Calculated properties

Formula, Case, Functional, Remark, Result
"initially bare Cu(111), then modified (added O: 4.6 per nm²)", "recoil ejection of Cu from the surface, kick along the outward normal to the Cu atom, which has 9 Cu-Cu and 1 Cu-O bonds to the surface and lies 1.10 Å below the highest atom, 0.66 nm² cell at 0 K", r2SCAN molecular dynamics, "this method missed its lab check on differences between elements' cohesive energies; it probably has to squeeze past another atom; from the kinematics of one elastic head-on hit from behind, so not a sputtering threshold", minimum He ion energy to give the threshold recoil 30.4 eV; minimum Ne ion energy to give the threshold recoil 9.27 eV; minimum Ar ion energy to give the threshold recoil 7.16 eV; minimum Kr ion energy to give the threshold recoil 6.92 eV; minimum Xe ion energy to give the threshold recoil 7.72 eV; minimum electron energy to give the threshold recoil 169 keV
gaseous NbCl5, name: niobium pentachloride, binary-encounter-Bethe (BEB) theory on G0W0 levels//ωB97X-D3(BJ), not checked against measurements, total electron-impact ionization cross section at 100 eV 20.3 Å²; total electron-impact ionization cross section at 200 eV 15.7 Å²; total electron-impact ionization cross section at 500 eV 9.03 Å²; total electron-impact ionization cross section at 1000 eV 5.42 Å²